Simulation summary

DFT-r2SCAN gives the KSnAs(10-10) surface in P6_3mc (14.2 Å thin film) a surface energy σ of 0.65 J/m².
DFT-PBEsol gives the Co2GaAs(001) surface in P2_1 (14.2 Å thin film) (remark: doubtful: it includes the strain energy of another functional's geometry) a surface energy σ of 1.45 J/m².
DFT (LDA) predicts that the CaAl2Si2-type BaCd2As2(10-11) surface in P-3m1 (10.4 Å thin film) (remark: doubtful: it includes the strain energy of another functional's geometry) has a surface energy σ of 0.83 J/m².
DFT-PBE predicts that the (11-20) surface of InGaAs2 in P3m1 (6.2 Å film) (remark: doubtful: it includes the strain energy of another functional's geometry) has a surface energy σ of 0.42 J/m².
PET-MAD-S 1.6+D3(BJ) (machine-learned potential) predicts that the theta-Al2O3(100) surface (5.8 Å thin film) has a surface energy σ of 0.93 J/m². Measurements on Al2O3 (phase not stated) find a mean surface energy of 0.905 J/m² (polycrystal).
rSCAN gives the TiO2(001) surface in Pnma (13.5 Å thin film) (remark: doubtful: it includes the strain energy of another functional's geometry) a surface energy σ of 0.83 J/m². Experiment gives TiO2 (rutile, P42/mnm) a mean surface energy of 2.2 J/m² (anhydrous surface).
DFT (LDA) gives the (0001) surface of Lu2S3 in R-3c (12.0 Å film) (remark: doubtful: it includes the strain energy of another functional's geometry) a surface energy σ of 0.35 J/m².
PET-OMat-S (machine-learned potential) gives the TaWMoP3(11-20) surface in P3m1 (4.8 Å thin film) a surface energy σ of 2.07 J/m².
DFT-PBEsol predicts that the (001) surface of rock-salt YSb in Fm-3m (12.2 Å film) has a surface energy σ of 0.64 J/m².
DFT-PBE predicts that the NiPb3P4(100) surface in I-42m (14.8 Å thin film) has a surface energy σ of 0.23 J/m².
DFT-PBEsol gives the Ti2CO2(100) surface in I-4m2 (4.9 Å thin film) a surface energy σ of 1.30 J/m².
PET-MAD-S 1.6 (machine-learned potential) gives the (110) surface of MgZnHF3 in Cmcm (4.5 Å film) a surface energy σ of 0.57 J/m².